{"formula": "amorphous gallium-zinc oxide (1:2 Ga:Zn)", "case": "Zn atom (with a share of the trapped electrons; neighbours O at 2.08 and 2.21 Å; H at 1.69 Å; nearest metal Ga at 2.52 Å; 1.36 Å from the defect) at an O vacancy holding one H (charge -1; as H on metal; the missing O was bonded to 1 Ga and 2 Zn; nearest metals Zn at 1.4 Å, Ga at 1.6 Å, Zn at 2.3 Å, Zn at 3.2 Å and Zn at 3.3 Å)", "xc": "LAK on r²SCAN geometries", "remark": "such values missed their lab check; a learned potential made the glass; metals trap two of the electrons, and in HSE06 such forms are almost never as stable as charge +1", "⁶⁷Zn quadrupole coupling constant (C_Q) [MHz]": 25.3, "quadrupole asymmetry parameter η": 0.71}
{"formula": "amorphous indium-zinc oxide (1:2 In:Zn)", "case": "Zn atom (bonded to 3 O; 3.92 Å from the defect) at an O vacancy (charge 0; the missing O was bonded to 2 In and 2 Zn; nearest metals Zn at 1.5 Å, Zn at 1.6 Å, In at 2.3 Å, In at 2.6 Å and Zn at 2.9 Å)", "xc": "r2SCAN", "remark": "such values missed their lab check; a learned potential made the glass", "⁶⁷Zn quadrupole coupling constant (C_Q) [MHz]": 51.7, "quadrupole asymmetry parameter η": 0.17}
{"formula": "amorphous Ga-Zn oxide (Ga:Zn = 1:1)", "case": "Zn atom (neighbours O at 1.87, 1.89 and 2.02 Å; nearest metal Zn at 2.65 Å; 2.58 Å from the defect) at interstitial H (charge +1; as a hydroxyl; nearest metals Zn at 2.2 Å, Ga at 2.3 Å, Zn at 2.4 Å, Zn at 2.6 Å and Ga at 2.6 Å)", "xc": "LAK on r²SCAN geometries", "remark": "such values missed their lab check; a learned potential made the glass", "⁶⁷Zn quadrupole coupling constant (C_Q) [MHz]": 47.0, "quadrupole asymmetry parameter η": 0.73}
{"formula": "amorphous In-Zn oxide (In:Zn = 5:1)", "case": "Zn atom (bonded to 5 O; 3.25 Å from the defect) at an O vacancy (charge +2; the missing O was bonded to 4 In; nearest metals In at 1.8 Å, In at 2.4 Å, In at 2.9 Å, In at 3.0 Å and Zn at 3.2 Å)", "xc": "HSE06 on r²SCAN geometries", "remark": "such values missed their lab check; a learned potential made the glass", "⁶⁷Zn quadrupole coupling constant (C_Q) [MHz]": 18.7}
{"formula": "amorphous gallium-zinc oxide (1:5 Ga:Zn)", "case": "Zn atom (bonded to 4 O; 3.30 Å from the defect) at an O vacancy with one H 2.6 Å away (charge -1; as H on metal; the missing O was bonded to 1 Ga and 2 Zn; the metals nearest to the vacant site are Zn at 1.4 Å, Zn at 1.5 Å, Zn at 1.8 Å, Ga at 2.5 Å and Zn at 2.9 Å)", "xc": "HSE06 on r²SCAN geometries", "remark": "such values missed their lab check; a learned potential made the glass; it may ionize in a larger cell; metals trap two of the electrons, and in HSE06 such forms are almost never as stable as charge +1", "⁶⁷Zn quadrupole coupling constant (C_Q) [MHz]": -25.6}
{"formula": "a-In–Ga–Zn–O with cation ratio In:Ga:Zn = 1:3:6", "case": "Zn atom (bonded to 4 O; 4.00 Å from the defect) at an O vacancy (charge +2; the missing O was bonded to 1 Ga and 2 Zn; nearest metals Zn at 1.8 Å, Ga at 2.4 Å, Zn at 2.5 Å, Zn at 2.7 Å and Ga at 2.8 Å)", "xc": "r2SCAN", "remark": "such values missed their lab check; a learned potential made the glass; includes a lasting rearrangement of the glass", "⁶⁷Zn quadrupole coupling constant (C_Q) [MHz]": -23.5, "quadrupole asymmetry parameter η": 0.73}
{"formula": "a-In–Ga–Zn–O with cation ratio In:Ga:Zn = 3:2:1", "case": "Zn atom (neighbours O at 1.87, 1.89 and 2.01 Å; nearest metal Zn at 3.18 Å; 2.47 Å from the defect) at an O vacancy (charge +2; the missing O was bonded to 1 In, 1 Ga and 2 Zn; nearest metals Ga at 2.3 Å, Zn at 2.3 Å, Zn at 2.5 Å, In at 2.6 Å and Zn at 3.1 Å)", "xc": "LAK on r²SCAN geometries", "remark": "such values missed their lab check; a learned potential made the glass", "⁶⁷Zn quadrupole coupling constant (C_Q) [MHz]": 50.2, "quadrupole asymmetry parameter η": 0.47}
{"formula": "amorphous In-Ga-Zn oxide (In:Ga:Zn = 2:3:1)", "case": "Zn atom (bonded to 5 O; 2.76 Å from the defect) at an O vacancy holding two H (charge +2; as one H on metal and a hydroxyl; the missing O was bonded to 1 In and 2 Ga; nearest metals Ga at 1.9 Å, In at 2.1 Å, Ga at 2.5 Å, In at 3.1 Å and Ga at 3.5 Å)", "xc": "r2SCAN", "remark": "such values missed their lab check; a learned potential made the glass; the sign means little, as η is near 1", "⁶⁷Zn quadrupole coupling constant (C_Q) [MHz]": 16.8, "quadrupole asymmetry parameter η": 0.91}
{"formula": "amorphous indium-zinc oxide (2:1 In:Zn)", "case": "Zn atom (with a share of the trapped electrons; neighbours O at 1.98, 1.98 and 2.18 Å; nearest metal In at 2.58 Å; 1.77 Å from the defect) at an O vacancy (charge 0; the missing O was bonded to 3 In and 1 Zn; nearest metals Zn at 1.8 Å, In at 1.8 Å, In at 2.5 Å, In at 2.7 Å and Zn at 3.8 Å)", "xc": "r2SCAN", "remark": "such values missed their lab check; a learned potential made the glass; the sign means little, as η is near 1", "⁶⁷Zn quadrupole coupling constant (C_Q) [MHz]": 17.8, "quadrupole asymmetry parameter η": 0.99}
{"formula": "a-In–Ga–Zn–O with cation ratio In:Ga:Zn = 5:1:6", "case": "Zn atom (bonded to 5 O; 3.95 Å from the defect) at interstitial H (charge +1; as a hydroxyl; nearest metals Zn at 2.4 Å, Ga at 2.6 Å, Zn at 2.6 Å, Zn at 2.7 Å and In at 2.8 Å)", "xc": "HSE06 on r²SCAN geometries", "remark": "such values missed their lab check; a learned potential made the glass; the sign means little, as η is near 1", "⁶⁷Zn quadrupole coupling constant (C_Q) [MHz]": 15.0}
{"formula": "non-crystalline InGaZnO4", "case": "Zn atom (bonded to 4 O; 2.82 Å from the defect) at interstitial H (charge +1; as a hydroxyl; nearest metals Zn at 2.6 Å, In at 2.6 Å, Ga at 2.6 Å, In at 2.7 Å and Zn at 2.8 Å)", "xc": "HSE06 on r²SCAN geometries", "remark": "such values missed their lab check; a learned potential made the glass; includes a lasting rearrangement of the glass", "⁶⁷Zn quadrupole coupling constant (C_Q) [MHz]": 24.4}
{"formula": "amorphous In-Ga-Zn oxide (In:Ga:Zn = 2:1:3)", "case": "Zn atom (bonded to 4 O; to 5 O without the defect; 2.85 Å from the defect) at an O vacancy holding two H (charge 0; as two H on metals; the missing O was bonded to 2 In and 2 Zn; nearest metals In at 2.2 Å, In at 2.2 Å, Zn at 2.4 Å, Zn at 3.1 Å and Zn at 3.1 Å)", "xc": "r2SCAN", "remark": "such values missed their lab check; a learned potential made the glass", "⁶⁷Zn quadrupole coupling constant (C_Q) [MHz]": -17.0, "quadrupole asymmetry parameter η": 0.67}